With PBEsol, we obtain for the band of the bend of OH bonded to Hf and Si (one mode per cell) at the reacting site after the step O-H* + Hf(OEt)4 → O-Hf(OEt)3* + EtOH on low-cristobalite SiO2(101) (single-silanol coverage: 4.9 nm⁻²) (cell area 1.6 nm²) (remark: not checked against measurements; the product may have lower forms; rough, from few k-points) an infrared intensity (per cell, summed over both in-plane directions) of 290 km/mol.